compound; symmetry; case; method; density of states within about 0.2 eV of the Fermi level [states/eV per atom]
Cr₃B₄; Immm; at 4 GPa; DFT (r2SCAN); 0.590